Simulation summary

At the hybrid DFT (HSE06) level, Cd2AsCl (space group Pmma) shows a theoretical minimum direct band gap of 1.87 eV and a theoretical band gap including spin-orbit coupling of 1.67 eV.
According to DFT (r2SCAN), Ta5Rh4Ir (space group P4/mmm) has a ⟨V_Bader⟩(Ta) of 13.6 Å³, a ⟨V_Bader⟩(Rh) of 17.5 Å³ and a ⟨V_Bader⟩(Ir) of 18.8 Å³.
At the DFT (r2SCAN) level, Sc3IrGa2 (space group P4/mmm) shows a ħω_p of 3.89 eV, an RMS Fermi velocity of 5.15 ×10⁵ m/s, a ρ0λ product of 17.2 ×10⁻¹⁶ Ω m², a lowest plasma frequency ωp of 3.41 eV, a largest principal plasma frequency of 4.10 eV and a resistivity scaling figure of merit ρλ for the best axis of 15.7 ×10⁻¹⁶ Ω m².
According to DFT (r2SCAN), CrMnRu (space group Imma) has an ε′(633 nm) of -5.9 and an Im(ε) at 633 nm of 43.
At the r2SCAN+U+rVV10 level, CsNaFe2I8 (space group P-3) shows a bandgap pressure coefficient αP of -78.0 meV/GPa, a theoretical change in band gap per unit volumetric strain of 0.95 eV, a theoretical volume deformation potential of the minimum direct band gap of 0.92 eV, a relative change in magnetic moment per unit volumetric strain, (dM/M)/(dV/V) of 0.08 and a bulk modulus of 12.2 GPa.
At the DFT (r2SCAN) level, Hf3Ir2Si3 (space group Cmcm) shows a partial DOS of Hf 5d states at EF per eV and Hf atom of 0.79, a partial DOS of Ir 5d states at EF per eV and Ir atom of 0.49 and a partial DOS of Si 3p states at EF per eV and Si atom of 0.15.
According to DFT (r2SCAN), Hf3MnCo2 (space group P4/mmm) has a dNN(Hf–Mn) of 2.71 Å and a dNN(Hf–Co) of 2.73 Å.
According to DFT (r2SCAN), Cu8Ga2Al (space group C2/m) (remark: metallic, and in good metals electrons carry most of the heat) has a Pugh's ratio B/G of 3.10, a longitudinal speed of sound of 5.01 km s⁻¹, a vt of 2.38 km s⁻¹, an average speed of sound of 2.67 km s⁻¹, a Debye temperature (ΘD) of 346 K and a κL,min of 1.0 W m⁻¹ K⁻¹.
According to DFT (r2SCAN), CaMg30ZnO32 (space group P4/mmm) has a conduction-band effective mass of 0.37 m0.
At the DFT (r2SCAN) level, Sm2CoGe2 (space group C2/m) shows a ⟨V_Bader⟩(Sm) of 20.2 Å³, a ⟨V_Bader⟩(Co) of 15.9 Å³ and a ⟨V_Bader⟩(Ge) of 24.2 Å³.
At the DFT (r2SCAN) level, Ti2Ni2Rh (space group P4/mbm) shows an atomic volume of 13 Å^3/atom.
At the r2SCAN+rVV10 level, Th4GeTe4 (space group C2/m) shows an occupied Ge 4p band center relative to the Fermi level of -2.18 eV, a 5s orbital population per Te atom (occupied states) of 1.6, an occupied Te 5s band center relative to the Fermi level of -11.75 eV, a 5p orbital population per Te atom (occupied states) of 4.3 and an occupied Te 5p band center relative to the Fermi level of -3.46 eV.
According to DFT (r2SCAN), BaRhIrB2 (space group I-4m2) has a partial DOS of Ba 5d states at EF per eV and Ba atom of 0.30, a partial DOS of Rh 4d states at EF per eV and Rh atom of 0.21, a partial DOS of Ir 5d states at EF per eV and Ir atom of 0.15 and a partial DOS of B 2p states at EF per eV and B atom of 0.16.
At the r2SCAN+U level, AgNiF6 (space group P2_1/c) shows a largest local spin moment inside an integration sphere of 1.05 μB, an avg. spin splitting (VBM − 1 eV to VBM) of 0.009 eV and an average spin splitting in the lowest 1 eV of unoccupied states of 0.004 eV.
At the DFT (r2SCAN) level, La2Ru2Si (space group C2/c) shows an elastic stiffness constant C44 of 29.8 GPa, an elastic stiffness constant C55 of 36.1 GPa, an elastic stiffness constant C66 of 16.3 GPa, an elastic stiffness constant C15 of -3.4 GPa, an elastic stiffness constant C25 of 15.5 GPa and an elastic stiffness constant C35 of 6.4 GPa.
According to DFT (r2SCAN), Sc8SbAs3Te4 (space group R-3m) has a density of electronic states at εF of 0.47 per eV per atom.
At the DFT (r2SCAN) level, Cd2ZnPuO6 (space group R3) shows a magnitude of the Pu spin magnetic moment with spin-orbit coupling of 0.01 μB.
According to hybrid DFT (HSE06), Li4MnI6F (space group F-43m) has a theoretical single-spin-channel band gap of 3.82 eV.
At the DFT (r2SCAN) level, UCo5 (space group R-3m) shows a R(450 nm) of 57 %, a R(550 nm) of 59 %, a R(633 nm) of 60 % and a R(650 nm) of 61 %.
According to hybrid DFT (HSE06), C24H18N6 (space group P-1) has a theoretical Eg of 0.5 eV.
At the DFT (r2SCAN) level, VPd12Cu3 (space group P4/mmm) shows a density of electronic states at εF of 0.98 per eV per atom.
At the r2SCAN+rVV10 level, Co3PtSe8 (space group C2/m) shows a dip position in the reflection spectrum of 650 nm and a reflectance at the dip minimum of 45 %.
According to DFT (r2SCAN), SrZnAs2 (space group I4/mmm) has an ε2^inter(3 eV) of 6.4 and an ε2^inter(5 eV) of 13.
At the DFT (r2SCAN) level, NaLi3Pa2S6 (space group C2/m) shows a magnetic moment per atom of 0.0 μB per atom.